{"formula": "beta-silicon carbide", "case": "Pd_{Si} center, charge +2, no free-carrier scattering, 1e20 defects/cm³", "xc": "HSE06 (partly with r2SCAN force constants) + T-matrix and Boltzmann transport", "remark": "the same calculation in r2SCAN missed its lab check on dopants that give free carriers; the defect's scattering is probably a little low; may not be converged in the phonon mesh; from a small supercell, whose images affect the defect strongly", "thermal conductivity (lattice part, 200 K) [W/(m·K)]": 272, "thermal conductivity (lattice part, 400 K) [W/(m·K)]": 170, "thermal conductivity (lattice part, 600 K) [W/(m·K)]": 125}
{"formula": "carbon", "sg": "#227", "case": "Cd_{C} center, charge +1, 3 unpaired electrons, no free-carrier scattering, 1e20 defects/cm³", "xc": "r2SCAN + T-matrix and Boltzmann transport", "remark": "this method missed its lab check on dopants that give free carriers; leaves out scattering by the defect's spin or reorientation", "thermal conductivity (lattice part, 200 K) [W/(m·K)]": 644, "thermal conductivity (lattice part, 400 K) [W/(m·K)]": 459, "thermal conductivity (lattice part, 600 K) [W/(m·K)]": 408}